Computed values

1. PbCu₂F₆ (space group C2, #5): DFT (r2SCAN) crystal density 5.86 g/cm^3, energy relative to competing phases 42 meV per atom, crystal binding energy relative to isolated atoms 3.80 eV atom⁻¹
2. DyMgCu₂ (space group Fm3̄m, #225): DFT (PBE) crystal density 7.09 g/cm^3, energy relative to competing phases 22 meV per atom, electronic DOS g(E_F) 0.82 per eV per atom
3. Ni₃HfB₂O₈ (space group P2₁/c, #14): r2SCAN+U crystal density 6.26 g/cm^3, energy relative to competing phases 85 meV per atom
4. Li₁₄Sr₂Ga₃ (space group R32, #155): DFT (PBEsol) crystal density 2.05 g/cm^3, electronic DOS g(E_F) 0.48 per eV per atom
5. NOCl (space group Pnma, #62): r2SCAN+rVV10 crystal density 1.86 g/cm^3, energy relative to competing phases 115 meV per atom, crystal binding energy relative to isolated atoms 3.06 eV atom⁻¹
6. NiTa2O6 (space group P42/mnm): DFT (r2SCAN) crystal density 8.45 g/cm^3, energy relative to competing phases -32 meV per atom, crystal binding energy relative to isolated atoms 6.87 eV atom⁻¹
7. GaCrSe₂ (space group R3̄m, #166): r2SCAN+rVV10 crystal density 5.77 g/cm^3, energy relative to competing phases 147 meV per atom, crystal binding energy relative to isolated atoms 3.61 eV atom⁻¹, electronic DOS g(E_F) 0.37 per eV per atom
8. K₂Ga₃ (space group I4/mmm, #139): DFT (r2SCAN) crystal density 3.50 g/cm^3, energy relative to competing phases -22 meV per atom, crystal binding energy relative to isolated atoms 2.27 eV atom⁻¹
9. Ta₅Pt₂Ge (space group I4/mcm, #140): DFT (r2SCAN) crystal density 16.83 g/cm^3, energy relative to competing phases 72 meV per atom, crystal binding energy relative to isolated atoms 7.32 eV atom⁻¹, electronic DOS g(E_F) 0.81 per eV per atom
10. Ca₂Pt₉B₄ (space group P3̄m1, #164): DFT (r2SCAN) crystal density 13.35 g/cm^3, crystal binding energy relative to isolated atoms 5.98 eV atom⁻¹, electronic DOS g(E_F) 0.31 per eV per atom
11. Ruddlesden-Popper Sr₃Cr₂O₇ (space group I4/mmm, #139): r2SCAN+U crystal density 5.41 g/cm^3, energy relative to competing phases 14 meV per atom
12. RbAgO (space group I4/mmm, #139): DFT (PBEsol) crystal density 4.87 g/cm^3
13. hexagonal PuH3 (space group P63/mmc): DFT (r2SCAN) crystal density 9.90 g/cm^3, energy relative to competing phases -44 meV per atom, crystal binding energy relative to isolated atoms 3.15 eV atom⁻¹; vs experiment: density = 9.61 g/cm³ (PuH3 type, hexagonal, X-ray)
14. SrBeGeO₄ (space group Cc, #9): DFT (r2SCAN) crystal density 4.35 g/cm^3, energy relative to competing phases 21 meV per atom, crystal binding energy relative to isolated atoms 5.61 eV atom⁻¹
15. BaSm₂CoO₅ (space group Immm, #71): DFT (PBE) crystal density 7.29 g/cm^3, energy relative to competing phases 57 meV per atom, electronic DOS g(E_F) 0.25 per eV per atom
16. Rb₅(AsO₄)(ClO₄)₂ (space group R3m, #160): r2SCAN+rVV10 crystal density 3.47 g/cm^3, energy relative to competing phases 59 meV per atom, crystal binding energy relative to isolated atoms 3.39 eV atom⁻¹
17. hexagonal K3Bi (space group P63/mmc): DFT (r2SCAN) crystal density 2.99 g/cm^3, crystal binding energy relative to isolated atoms 1.72 eV atom⁻¹; vs experiment: density = 2.98 g/cm³
18. Ca2MnO3Cl (space group P4/nmm): DFT (r2SCAN) crystal density 3.61 g/cm^3, energy relative to competing phases 20 meV per atom, crystal binding energy relative to isolated atoms 5.20 eV atom⁻¹
19. MnFe2Co (space group P4/mmm): DFT (r2SCAN) crystal density 7.84 g/cm^3, crystal binding energy relative to isolated atoms 4.39 eV atom⁻¹, electronic DOS g(E_F) 0.419 per eV per atom
20. Co3O2(BO3) (space group P2/m): DFT (r2SCAN) crystal density 5.45 g/cm^3, energy relative to competing phases 57 meV per atom, crystal binding energy relative to isolated atoms 5.44 eV atom⁻¹
21. Ba₂FeSbO₆ (space group R3̄m, #166): DFT (r2SCAN) crystal density 6.45 g/cm^3, energy relative to competing phases 49 meV per atom, crystal binding energy relative to isolated atoms 5.14 eV atom⁻¹
22. RbSbSiO₅ (space group Immm, #71): DFT (r2SCAN) crystal density 4.37 g/cm^3, energy relative to competing phases 113 meV per atom, crystal binding energy relative to isolated atoms 4.95 eV atom⁻¹
23. Rb2Ti2O5 (space group C2/c): r2SCAN+U crystal density 4.09 g/cm^3, energy relative to competing phases 84 meV per atom
24. CsZn₃Sn₃Cl₁₃ (space group P6₃, #173): DFT (r2SCAN) crystal density 3.16 g/cm^3, energy relative to competing phases 30 meV per atom, crystal binding energy relative to isolated atoms 2.94 eV atom⁻¹